Simulation summary

According to r2SCAN, HfZrO4 (space group Cmmm) (+1.5% shear strain between [100] and [001]) has a harmonic average of the effective mass of holes over crystal directions of 1.938 mₑ, an energy difference ΔE with respect to the unstrained lattice of 0.980 meV/atom and a σ_shear of 1.652 GPa.

According to PBEsol, Pb6SSeTe4 (space group Cm) has a harmonic average of the effective mass of holes over crystal directions of 0.117 mₑ.

According to PBEsol+D3(BJ), C12H6S6 (space group C2/c) (remark: doubtful) has a harmonic average of the effective mass of holes over crystal directions of 2.983 mₑ.

At the TASK level, ordered Ba0.5Sr0.5Cl2 (space group P4/mmm) (biaxially strained by +2.4% in the (110) plane) shows a harmonic average of the effective mass of holes over crystal directions of 1.237 mₑ.

According to r2SCAN+D3(BJ), tellurium(I) iodide (TeI) (space group P-1) has a harmonic average of the effective mass of holes over crystal directions of 1.067 mₑ.

At the HSE06 level, BH5Hg (space group C2/c) (remark: doubtful) shows a harmonic average of the effective mass of holes over crystal directions of 0.811 mₑ.

According to PBEsol, C4H7I2NTe2 (space group Cc) (+1.2% uniaxial strain along [001]) has a harmonic average of the effective mass of holes over crystal directions of 3.134 mₑ.

At the r2SCAN level, Br2Cl4KNiSb (space group C2) shows a harmonic average of the effective mass of holes over crystal directions of 3.042 mₑ and a maximum local spin moment of 1.610 μ_B.

At the rVV10 level, C4H3OsO4P (space group Cc) (with the lattice vectors of C4H3FeO4P) (remark: doubtful: two programs disagree under rVV10) shows a harmonic average of the effective mass of holes over crystal directions of 3.668 mₑ.

According to r2SCAN+rVV10, rhombohedral boron nitride (pressurized to 6 GPa) (remark: doubtful) has a harmonic average of the effective mass of holes over crystal directions of 0.892 mₑ.

According to LDA, BaBi2HfO6 (space group R3) has a harmonic average of the effective mass of holes over crystal directions of 1.953 mₑ.

According to LDA, C8H18N2Te4 (space group C2/m) has a harmonic average of the effective mass of holes over crystal directions of 1.076 mₑ.